compound	symmetry	theory	result	experiment
stillwellite-(Ce) (CeSiBO5)	-	Boltzmann equation in r2SCAN	fractional contribution of intermode tunnelling to κ_ph at T = 300 K from the phonon Boltzmann equation in r2SCAN 8.24 %; mean fractional phonon linewidth at T = 300 K from r²SCAN Boltzmann transport calculations 1.51 %	-
Zn2MoO4(TeO3)	P21	Boltzmann equation in r2SCAN	fractional contribution of intermode tunnelling to κ_ph at T = 300 K from the phonon Boltzmann equation in r2SCAN 25.58 %; κ_ph anisotropy (most conductive over least conductive direction) at T = 300 K in r2SCAN 1.29; κ_lat along the lowest-conductivity axis (T = 300 K, r²SCAN) 1.31 W/m·K; mean relative phonon linewidth at 300 K (r2SCAN) 4.3 %; isotropic average of the lattice thermal conductivity tensor at 300 K (Boltzmann transport, r2SCAN meta-GGA) 1.45 W/m·K	-
KLi2P	Pmmn	Boltzmann equation in r2SCAN	fractional contribution of intermode tunnelling to κ_ph at T = 300 K from the phonon Boltzmann equation in r2SCAN 5.00 %; anisotropy factor κ_lat(max)/κ_lat(min) at T = 300 K from the BTE with the r2SCAN meta-GGA 2.79; lowest principal lattice thermal conductivity at 300 K from the phonon Boltzmann equation with r2SCAN force constants 1.70 W/m·K; mean fractional phonon linewidth at T = 300 K from r²SCAN Boltzmann transport calculations 2.50 %; average lattice thermal conductivity at 300 K (r2SCAN) 3.03 W/m·K	-
Ag2GaAlTe4	I-4	Boltzmann equation in r2SCAN+rVV10	fractional contribution of intermode tunnelling to κ_ph at T = 300 K from the phonon Boltzmann equation in r2SCAN 5.16 %; anisotropy factor κ_lat(max)/κ_lat(min) at T = 300 K from the BTE with the r2SCAN meta-GGA 1.11; lowest principal lattice thermal conductivity at 300 K from the phonon Boltzmann equation with r2SCAN force constants 1.45 W/m·K; mean fractional phonon linewidth at T = 300 K from r²SCAN Boltzmann transport calculations 2.89 %; direction-averaged lattice thermal conductivity κ_L at 300 K from dispersion-corrected r2SCAN 1.55 W/m·K	-
orthorhombic indium(II) sulfide	-	Boltzmann equation in r2SCAN+rVV10	fractional contribution of intermode tunnelling to κ_ph at T = 300 K from the phonon Boltzmann equation in r2SCAN 1.71 %; anisotropy factor κ_lat(max)/κ_lat(min) at T = 300 K from the BTE with the r2SCAN meta-GGA 2.35; lowest principal lattice thermal conductivity at 300 K from the phonon Boltzmann equation with r2SCAN force constants 3.38 W/m·K; mean fractional phonon linewidth at T = 300 K from r²SCAN Boltzmann transport calculations 1.94 %; direction-averaged lattice thermal conductivity κ_L at 300 K from dispersion-corrected r2SCAN 5.66 W/m·K	-
Sr2P2Se6	P21/c, monoclinic	Boltzmann equation in r2SCAN+rVV10	fractional contribution of intermode tunnelling to κ_ph at T = 300 K from the phonon Boltzmann equation in r2SCAN 10.84 %; anisotropy factor κ_lat(max)/κ_lat(min) at T = 300 K from the BTE with the r2SCAN meta-GGA 1.31; lowest principal lattice thermal conductivity at 300 K from the phonon Boltzmann equation with r2SCAN force constants 1.20 W/m·K; mean fractional phonon linewidth at T = 300 K from r²SCAN Boltzmann transport calculations 1.83 %; isotropic average of the lattice thermal conductivity tensor at 300 K (Boltzmann transport, r2SCAN meta-GGA) 1.34 W/m·K	-
chalcopyrite CdSiAs2	I-42d	Boltzmann equation in r2SCAN	fractional contribution of intermode tunnelling to κ_ph at T = 300 K from the phonon Boltzmann equation in r2SCAN 1.53 %; κ_ph anisotropy (most conductive over least conductive direction) at T = 300 K in r2SCAN 1.11; κ_lat along the lowest-conductivity axis (T = 300 K, r²SCAN) 7.12 W/m·K; mean relative phonon linewidth at 300 K (r2SCAN) 1.0 %; isotropic average of the lattice thermal conductivity tensor at 300 K (Boltzmann transport, r2SCAN meta-GGA) 7.65 W/m·K	-
cadmium metagermanate	C2/c, monoclinic	Boltzmann equation in r2SCAN	fractional contribution of intermode tunnelling to κ_ph at T = 300 K from the phonon Boltzmann equation in r2SCAN 10.00 %; anisotropy factor κ_lat(max)/κ_lat(min) at T = 300 K from the BTE with the r2SCAN meta-GGA 1.52; lowest principal lattice thermal conductivity at 300 K from the phonon Boltzmann equation with r2SCAN force constants 3.03 W/m·K; mean fractional phonon linewidth at T = 300 K from r²SCAN Boltzmann transport calculations 2.30 %; isotropic average of the lattice thermal conductivity tensor at 300 K (Boltzmann transport, r2SCAN meta-GGA) 3.61 W/m·K	-
ZnInAsTe	R3m	Boltzmann equation in r2SCAN+rVV10	fractional contribution of intermode tunnelling to κ_ph at T = 300 K from the phonon Boltzmann equation in r2SCAN 1.00 %; maximum-to-minimum directional phonon thermal conductivity ratio at 300 K from vdW-corrected r²SCAN 1.24; minimum over directions of the lattice thermal conductivity (LTC) at 300 K using r²SCAN with a dispersion correction 10.56 W/m·K; mean fractional phonon linewidth ⟨Γ/ω⟩ at T = 300 K from vdW-corrected r²SCAN 1.6 %; isotropic average of the lattice thermal conductivity tensor at 300 K (Boltzmann transport, r2SCAN meta-GGA) 12.28 W/m·K	-
scheelite strontium tungsten oxide	I41/a, tetragonal	Boltzmann equation in r2SCAN	fractional contribution of intermode tunnelling to κ_ph at T = 300 K from the phonon Boltzmann equation in r2SCAN 8.07 %; anisotropy factor κ_lat(max)/κ_lat(min) at T = 300 K from the BTE with the r2SCAN meta-GGA 1.05; lowest principal lattice thermal conductivity at 300 K from the phonon Boltzmann equation with r2SCAN force constants 3.01 W/m·K; mean fractional phonon linewidth at T = 300 K from r²SCAN Boltzmann transport calculations 2.24 %; average lattice thermal conductivity at 300 K (r2SCAN) 3.11 W/m·K	thermal conductivity 3 W/(m K) (single crystal, 298 K)
YScSe3	Cmcm, orthorhombic	Boltzmann equation in r2SCAN	fractional contribution of intermode tunnelling to κ_ph at T = 300 K from the phonon Boltzmann equation in r2SCAN 10.11 %; anisotropy factor κ_lat(max)/κ_lat(min) at T = 300 K from the BTE with the r2SCAN meta-GGA 1.88; lowest principal lattice thermal conductivity at 300 K from the phonon Boltzmann equation with r2SCAN force constants 1.59 W/m·K; mean relative phonon linewidth at 300 K (r2SCAN) 2.5 %; isotropic average of the lattice thermal conductivity tensor at 300 K (Boltzmann transport, r2SCAN meta-GGA) 2.07 W/m·K	-
Gd2HgO4	C2/m, monoclinic	Boltzmann equation in r2SCAN	fractional contribution of intermode tunnelling to κ_ph at T = 300 K from the phonon Boltzmann equation in r2SCAN 5.32 %; mean fractional phonon linewidth at T = 300 K from r²SCAN Boltzmann transport calculations 2.21 %	-